Calculated properties

compound & system & theory & remark & result \\
\hline
a shorted capacitor of tetragonal (P4mm) PbZr0.5Ti0.5O3 (001) between Pt(001) electrodes & 17 cation planes thick, ending in PbO, ordered alloy, fcc Pt strained to fit the film, abrupt single-domain model & PBEsol with a finer k-mesh on r2SCAN+rVV10 geometries & the same calculation in r2SCAN+rVV10 missed its lab check; includes any change in the interface's bonding & change in the electron barrier on polarization switching (pointing away from the electrode minus toward it) 0.41 eV \\
ferroelectric o-phase (Pca21) Hf$_{0.5}$Zr$_{0.5}$O$_{2}$ (001) layer between two grounded Al (111) contacts & 8 cation planes in the ordered alloy film, lattice mismatch taken up by straining the fcc aluminum, sharp-interface monodomain model, polarization relative to the cubic fluorite parent & RPBE on r2SCAN+rVV10 geometries & the same calculation in r2SCAN+rVV10 missed its lab check; the electrode is strained by up to 6.9%; includes any change in the interface's bonding & change in the electron barrier on polarization switching (pointing away from the electrode minus toward it) -0.01 eV \\
ferroelectric o-phase (Pca21) Hf$_{0.5}$Zr$_{0.5}$O$_{2}$ (001) layer between two grounded Mo (110) contacts & MFM stack with abrupt interfaces, single-domain ordered-alloy FE of 6 cation layers, BCC molybdenum strained to the FE lattice, P counted from nonpolar cubic fluorite & PBEsol on r2SCAN+rVV10 geometries & the same calculation in r2SCAN+rVV10 missed its lab check; the film is so thin that its interfaces distort its middle; includes any change in the interface's bonding & change in the electron barrier on polarization switching (pointing away from the electrode minus toward it) 0.14 eV \\
a shorted capacitor of tetragonal (P4mm) BaTiO3 (001) between SrO-ended SrRuO3(001) electrodes & 17 cation planes thick, ending in TiO2, at -2.2% biaxial strain, cubic perovskite SrRuO3 strained to fit the film, abrupt single-domain model & r2SCAN+rVV10 & this method missed its lab check; sensitive to spin; a band edge is near the Fermi level in r2SCAN+rVV10, so carriers may spill into the film; includes any change in the interface's bonding & change in the electron barrier on polarization switching (pointing away from the electrode minus toward it) 1.28 eV; change in the electron barrier on polarization switching (pointing away from the electrode minus toward it, scaled to a thick film) 1.72 eV; effective screening length 0.164 Å \\